Simulation summary

Ho2 O7 Sc1 Ta1 (space group Imma, orthorhombic) / r2SCAN (remark: without LO-TO splitting) / highest Γ-point phonon frequency: 909 1/cm
scandium oxide chloride (ScOCl) (space group R-3m, rhombohedral) / r2SCAN / V/N: 16.9 Å³ per atom
Bi1 Ca1 I1 (space group P21/m, monoclinic), wavelength: 633, thickness: 10 / r2SCAN / b* color value (+ yellow, − blue): 26 / chroma √(a*² + b*²): 27 / total solar absorptance of a smooth, flat surface: 45 % / daylight transmittance at a film thickness of 10 nm: 76 % / energy width of the hyperbolic regime: 1.57 eV / reflectance difference between polarizations at 633 nm: 55 points
LaOsGe3 (space group I4mm) / r2SCAN / intrinsic resistivity at 300 K: 32.8 μΩ·cm
Ba1 I1 Te1 (space group P21/c, monoclinic) / r²SCAN+rVV10 / enthalpy of formation: -1.78 eV atom⁻¹
PdSBrCl (space group P-1) / r²SCAN+rVV10 with independent particles and HSE06's gap / independent-particle electronic dielectric constant: 6.43 / difference in optical absorption threshold between polarizations: 0.08 eV / abs. coeff. (589 nm): 0.00 per μm
Fe1 Li4 Ni4 O9 (space group C2/m, monoclinic) / r²SCAN+U / magnetic moment per atom: 0.56 Bohr magnetons per atom
K2 Mo1 O6 Ti1 (space group P4mm, tetragonal) / r2SCAN / V/N: 12.7 Å³ per atom